Calculated properties

Task: estimate the HISS result for F_O in amorphous In-Zn oxide (In:Zn = 2:1) (relative to half a molecule each of F2 and O2, electron chemical potential at the CBM, O site with original nearest neighbours Zn at 1.89, 1.98 Å and In at 2.15, 2.18 Å) (remark: a learned potential made the glass; not checked against measurements; one site in one model; includes a lasting rearrangement of the glass).
Answer: formation energy (charge +1) -1.06 eV

Q: What does HSE06 give for interstitial Cl in amorphous In-Zn-O with an In/Zn atomic ratio of 1/2 (mean over sites, Fermi level at the conduction band minimum, against ½Cl2) (remark: a learned potential made the glass; not checked against measurements)?
A: The formation energy (charge -1) is -0.62 eV.

Task: estimate the r2SCAN+rVV10//rev-vdW-DF2 result for CH2C(O)CHCC/RuAl(110) with mixed Al/Ru termination (remark: the same calculation in rev-vdW-DF2 missed its lab check; the slab's lower magnetic state isn't used).
Answer: formation energy (against CH4(g), H2O(g) and H2(g)) 5.72 eV

Task: estimate the HSE06 result for interstitial O in amorphous In-Ga-O with an In/Ga atomic ratio of 1/5 (mean over 3 sites with 1 In + 3 Ga around the defect's anion, Fermi level at the conduction band minimum, against ½O2) (remark: a learned potential made the glass; not checked against measurements, and a related check on crystals missed).
Answer: formation energy (charge -2) -1.69 eV

Task: estimate the HSE06 result for an O vacancy near the interface of HfO2 on GaN(0001) (0.8 Å into the amorphous HfO2 from interface 1, the Ga face, (0001), of GaN against HfO2, at a site bonded to 1 Ga + 2 Hf, Fermi level at the VBM of GaN, against O2 molecules) (remark: one site in one model; includes a wider rearrangement of the stack; not converged with the cell's size; a lower structure may be missing; not checked against measurements).
Answer: formation energy (charge +2) 0.81 eV

Q: What does RPBE//rev-vdW-DF2 give for CH2CH2I adsorbed on Ir(111) with a precoverage of 2.9 CH2CHCH2 nm⁻² (slab cell with a surface area of 1.03 nm²) (remark: the same calculation in rev-vdW-DF2 missed its lab check on clean surfaces; the layer rearranges into a higher form than its reference, and a lower one may exist)?
A: The formation energy (against CH4(g), HI(g) and H2(g)) is 3.19 eV and the change in adsorption energy from the clean surface (positive if weaker) is 1.40 eV.

Task: estimate the HISS result for H_i near HfO2/Ga-terminated GaAs(001) (0.1 Å into the amorphous HfO2 from interface 2, the lower cation-terminated (001) face of GaAs against HfO2, bonded to 1 O at charge +1, bonded to 1 Ga + 1 Hf at charge -1, Fermi level at the VBM of GaAs, against H2 molecules) (remark: one site in one model; not checked against measurements).
Answer: formation energy (charge +1) -0.45 eV and formation energy (charge -1) 2.03 eV

Task: estimate the r²SCAN result for F_i near the a-HfO2/a-InGaZn4O7 interface (4.6 Å into the amorphous HfO2 from interface 1, bonded to 2 Hf at charge +1, bonded to 3 Hf at charge -1, Fermi level at the VBM of amorphous InGaZn4O7, against F2 molecules) (remark: one site in one model; includes a wider rearrangement of the stack; not checked against measurements).
Answer: formation energy (charge 0) -1.69 eV

Q: What does rev-vdW-DF2 give for atomic H adsorbed on Ru/Si-terminated CsCl-type RuSi(110) precovered with 8.2 Cl per nm² (0.97 nm² cell) (remark: this method missed its lab check on clean surfaces; the surface itself rearranges; the layer rearranges into a lower form than its reference; the search may have missed a lower arrangement of the layer)?
A: The formation energy (against H2(g)) is 0.09 eV and the change in adsorption energy from the clean surface (positive if weaker) is 0.31 eV.

Q: What does HISS give for interstitial H near the interface of HfO2 on In-terminated InP(001) (4.5 Å into the InP from interface 2, the lower cation-terminated (001) face of InP against HfO2, bonded to 1 H at charge +1, bonded to 1 In at charge -1, Fermi level at the VBM of InP, against H2 molecules) (remark: one site in one model; its depth differs with its charge; not checked against measurements)?
A: The formation energy (charge -1) is 2.77 eV.

Q: What does r2SCAN+rVV10 give for H_i near the a-HfO2/1L-WS2 interface (5.6 Å into the amorphous HfO2 from interface 2, bonded to 1 O at charge +1, bonded to 3 Hf at charge -1, Fermi level at the VBM of monolayer WS2, against H2 molecules) (remark: one site in one model; the H stays a proton, with its electrons on the stack's own atoms; not checked against measurements)?
A: The formation energy (charge 0) is 2.44 eV.

Task: estimate the optB88-vdW//rev-vdW-DF2 result for O adatom on Ru(0001) precovered with 4.9 C2H5 per nm² (slab cell with a surface area of 1.02 nm²) (remark: the same calculation in rev-vdW-DF2 missed its lab check on clean surfaces; the layer has a lower arrangement that the search missed; the search may have missed a lower arrangement of the layer).
Answer: formation energy (against H2O(g) and H2(g)) -0.77 eV and change in adsorption energy from the clean surface (positive if weaker) -0.09 eV

Q: What does RPBE//rev-vdW-DF2 give for cyclo-CH2CH2CHCHCH adsorbed on the Si/Ti-terminated Ti5Si3(0001) surface (remark: the same calculation in rev-vdW-DF2 missed its lab check; the program warned about an electronic state)?
A: The formation energy (against CH4(g) and H2(g)) is 5.30 eV.

Q: What does r²SCAN give for Cl on O's site in amorphous In-Zn oxide (In:Zn = 1:5) (mean over sites, Fermi level at the conduction band minimum, against ½Cl2 and ½O2) (remark: a learned potential made the glass; not checked against measurements; some sites trap no further electrons)?
A: The formation energy (charge +1) is 0.80 eV.

Q: What does optB88-vdW//rev-vdW-DF2 give for atomic H adsorbed on Al/Ir-terminated IrAl(110) precovered with 7.8 H per nm² (1.02 nm² cell) (remark: the same calculation in rev-vdW-DF2 missed its lab check on clean surfaces)?
A: The formation energy (against H2(g)) is -0.44 eV and the change in adsorption energy from the clean surface (positive if weaker) is 0.13 eV.

Q: What does r²SCAN give for interstitial C near the interface of HfO2/SiO2 on Si(001) (model 2) (0.1 Å into the amorphous SiO2 from interface 3, the second interface of SiO2 with HfO2, bonded to 2 O + 1 Si at charge +2, bonded to 1 Hf + 1 O + 1 Si at charge -1, Fermi level at the VBM of Si, against graphite) (remark: one site in one model; includes a wider rearrangement of the stack; not checked against measurements)?
A: The formation energy (charge 0) is 3.99 eV and the formation energy (charge -1) is 4.77 eV.